First-principles data

DFT-PBEsol run on MnPt2Al4 in R-3m, neutral aluminum self-interstitial, 28-atom supercell, referenced to the pure elements finished: defect formation enthalpy ΔHf = 1.07 eV
DFT (LDA) run on Hf7TiC8 in C2/m, neutral C vacancy (site 3 of 3), 32-atom cell, from the pure elements (remark: doubtful: it includes the strain energy of another functional's geometry) finished: defect formation enthalpy ΔHf = 1.56 eV
DFT (LDA) run on YbPt2 in Fd-3m, neutral ytterbium vacancy, 24-atom supercell, Yb-rich conditions finished: defect formation enthalpy ΔHf = 3.20 eV
DFT-r2SCAN run on Li2PbGeSe4 in I-42m, neutral selenium antisite on the lead site, 32-atom supercell, referenced to the pure elements (remark: doubtful: it includes the strain energy of another functional's geometry) finished: defect formation enthalpy ΔHf = 2.32 eV
DFT-PBEsol run on CaAg5In in I-4m2, neutral helium in an interstitial position, 28-atom supercell, referenced to the pure elements finished: defect formation enthalpy ΔHf = 1.70 eV
r²SCAN+rVV10 run on La2Hf3O9 in I23, neutral hafnium vacancy, 28-atom supercell, referenced to the pure elements finished: defect formation enthalpy ΔHf = 15.63 eV
DFT-HSE06 run on Sn2Si6C5Ge3 in Pm, neutral germanium antisite on the tin site (next to 3 C and 1 Ge), 32-atom supercell, referenced to the pure elements (remark: doubtful: it includes the strain energy of another functional's geometry) finished: defect formation enthalpy ΔHf = -0.38 eV
DFT-PBEsol run on Cd4Zn4Se7Te in Pmm2, neutral Zn vacancy (site 1 of 4), 32-atom cell, from the pure elements finished: defect formation enthalpy ΔHf = 2.99 eV
DFT-PBEsol run on ordered In1.5Al0.5O3 in P-6m2, neutral oxygen vacancy (next to 3 Al), 30-atom supercell, referenced to the pure elements finished: defect formation enthalpy ΔHf = 5.36 eV
PET-MAD-S 1.6 (machine-learned potential) run on Zn7S4Se3 in R3, neutral selenium antisite on the sulfur site (site 1 of 2), 28-atom supercell, referenced to the pure elements finished: defect formation enthalpy ΔHf = 0.33 eV
r²SCAN+SOC run on ordered Hg0.8Zn0.2Se0.2Te0.8 in I-4, neutral tellurium vacancy, 30-atom supercell, referenced to the pure elements (remark: doubtful: it includes the strain energy of another functional's geometry) finished: defect formation enthalpy ΔHf = 1.63 eV
OFR2 run on ordered In0.875Ga0.125P0.375As0.625 in P1, neutral phosphorus antisite on the arsenic site (site 4 of 5), 32-atom supercell, referenced to the pure elements (remark: doubtful: it includes the strain energy of another functional's geometry) finished: defect formation enthalpy ΔHf = 0.03 eV
DFT-r2SCAN run on Ba3HfFe2O9 in P-3m1, neutral barium vacancy (site 2 of 2), 30-atom supercell, referenced to the pure elements finished: defect formation enthalpy ΔHf = 8.77 eV
DFT-r2SCAN run on Mg2CdHgTe4 in I-4, neutral Te interstitial, 32-atom cell, from the pure elements finished: defect formation enthalpy ΔHf = 1.73 eV
r²SCAN+rVV10 run on In2Ga2Al3N7 in R3m, neutral indium vacancy (site 1 of 2), 42-atom supercell, referenced to the pure elements finished: defect formation enthalpy ΔHf = 5.74 eV
PET-MAD-S 1.6 (machine-learned potential) run on Hf3Zr3NiBi2 in P31m, neutral Zr vacancy, 27-atom cell, from the pure elements finished: defect formation enthalpy ΔHf = 2.28 eV